First-principles data

crystal; method; remark; ΔH^‡(298 K), single step [kJ mol⁻¹]
the gas-phase reaction AlCl2(NHiPr) → AlCl2(NH2) + propene; r2SCAN-D4//PBE0-D3(BJ); not checked against measurements; 300.9